First-principles data

HfNi$_4$S$_4$ (space group I$\bar{4}$2m)
functional: PET-MAD-S 1.6 (machine-learned potential)
volume: 16.3 Å³/atom

ordered Ta$_{0.5}$Nb$_{0.5}$C (space group P$\bar{6}$m2)
functional: SCAN
calculated bandgap energy: 0.00 eV

NiPd2Fe (space group P4/mmm)
functional: EAM (force field)
volume: 13.3 Å³/atom

Cr$_4$AgHgSe$_8$ (space group F$\bar{4}$3m)
functional: PBEsol+DMFT
largest screened d-shell local moment in the paramagnetic phase: 3.244 Bohr magnetons
largest instantaneous d-electron local moment: 3.461 Bohr magnetons

CaHgZnSi$_2$ (space group I$\bar{4}$m2)
functional: PBEsol
softest optical mode frequency at q = 0 (negative if unstable): -51.41 cm-1

Mg4CuPdGe2 (space group P-6m2)
functional: SG4
density of states within about 0.2 eV of the Fermi energy: 0.355 states/eV per atom

La$_2$AsPO$_8$ (space group I$\bar{4}$), +2% uniaxial strain along [100], other dimensions held
functional: PET-OMAD-S (machine-learned potential)
remark: doubtful: the cells may differ in a second way, such as a distortion that only some of them made, so their differences needn't come from the stated change
ΔE vs. the undeformed cell: -0.507 meV atom⁻¹
applied uniaxial stress (σ > 0 for tension): 2.812 GPa

WNi$_7$ (space group Fm$\bar{3}$m)
functional: PBEsol
remark: doubtful
softest optical mode frequency at q = 0 (negative if unstable): 96.85 cm-1

Ag1 Cu1 Rb2 Te2 (space group P-6m2)
functional: mBEEF
volume: 33.5 Å³/atom

Pt5PbGe (space group P4/mmm)
functional: HISS
B$_0$: 209 GPa

MnIrCoSn (space group F$\bar{4}$3m)
functional: r2SCAN
B$_0$: 184 GPa

In5AlN3As3 (space group P3m1)
functional: HSE06
calculated bandgap energy: 0.00 eV

LaYTa2O8 (space group P2)
functional: HSE06
calculated bandgap energy: 5.60 eV

In3AsS3 (space group Cm), -1.5% biaxial strain in the (010) plane
functional: PBEsol
ΔE vs. the undeformed cell: 2.929 meV atom⁻¹
half-trace of the in-plane stress tensor (compression negative): -0.917 GPa

RuTi2O6 (space group P312), +0.75% biaxial strain in the (0001) plane
functional: r2SCAN
ε$_⊥$ (normal to the (0001) plane): -0.857 %

MnSTe (space group F$\bar{4}$3m)
functional: PBEsol
calculated bandgap energy: 0.00 eV

tetragonal SiS2 (space group I-42d), +1.2% shear strain between [110] and [001]
functional: r2SCAN+D3(BJ)-ATM
ΔE vs. the undeformed cell: 0.393 meV atom⁻¹
shear stress σ$_s$: 0.482 GPa

Mn$_2$Co$_3$Al (space group Cmmm), -0.5% uniaxial strain along [001]
functional: PBEsol
d$_{max}$ from Al to its first coordination shell: 2.828 Å
mean lateral strain ε$_{lat}$: 0.183 %

Sc$_2$Co$_2$Zn (space group Immm)
functional: PBEsol
density of states within about 0.2 eV of the Fermi energy: 0.758 states/eV per atom

ordered Mg$_{0.2}$Cd$_{0.8}$Se (space group I$\bar{4}$)
functional: PET-OMAD-S (machine-learned potential)
remark: without LO-TO splitting
maximum zone-center phonon frequency (no LO-TO splitting): 270 cm-1

USbS (space group I4/mmm)
functional: PBEsol+SOC
density of states within about 0.2 eV of the Fermi energy: 1.415 states/eV per atom
maximum local spin moment: 1.911 Bohr magnetons
magnitude of the largest atomic orbital magnetic moment: 2.356 Bohr magnetons

UAl$_2$ (space group Fd$\bar{3}$m), +3% uniaxial strain along [001]
functional: TM
calculated bandgap energy: 0.00 eV
lab value: unstrained UAl2 (Fd-3m): band gap = 0 eV (a metal, no gap)

Sc$_2$Bi$_2$TeSe (space group P4mm), -1% biaxial strain in the (100) plane
functional: HSE03
volume: 25.7 Å³/atom

MgCr2Pd9 (space group I4/mmm)
functional: PBEsol
remark: not the ground state
volume: 14.3 Å³/atom

Ag$_2$CuInS$_4$ (space group Fmm2)
functional: PBEsol+DMFT
largest screened d-shell local moment in the paramagnetic phase: 0.026 Bohr magnetons
largest instantaneous d-electron local moment: 0.451 Bohr magnetons
m*/m$_{band}$: 1.006

ZrTaV$_4$ (space group I2$_1$2$_1$2$_1$)
functional: r2SCAN
volume: 15.7 Å³/atom

TiCo (space group Pm$\bar{3}$m), +2% biaxial strain in the (110) plane, other dimensions held
functional: r2SCAN
density of states within about 0.2 eV of the Fermi energy: 0.558 states/eV per atom
average electron speed at the Fermi level: 4.270 10⁵ m/s
spin polarization near the Fermi level: 66.89 %
maximum local spin moment: 1.498 Bohr magnetons

Pt3Ni5 (space group R3m), spins ferromagnetic
functional: LDA
remark: doubtful: it includes the strain energy of another functional's geometry
ΔH$_f$: 0.10 eV atom⁻¹

ZnGaAlS$_4$ (space group I$\bar{4}$), -1.2% biaxial strain in the (001) plane
functional: r2SCAN+rVV10
remark: doubtful
orientationally averaged effective hole mass (harmonic average): 0.545 m₀

Cr3Fe (space group Cmcm), -1.6% biaxial strain in the (001) plane
functional: PBEsol+DMFT
largest screened d-shell local moment in the paramagnetic phase: 1.122 Bohr magnetons
largest instantaneous d-electron local moment: 2.021 Bohr magnetons
m*/m$_{band}$: 2.109

BaWSe$_3$ (space group Pm$\bar{3}$m)
functional: r2SCAN
Voigt-Reuss-Hill Poisson ratio ν$_{VRH}$: 0.348
aggregate compressional wave velocity V$_P$: 4.079 km s⁻¹
shear sound speed (polycrystalline): 1.967 km s⁻¹
θ$_D$^el: 223.8 K

In$_7$Te$_{10}$ (space group R32), +0.75% biaxial strain in the (0001) plane
functional: HSE06
calculated minimum vertical band gap: 1.763 eV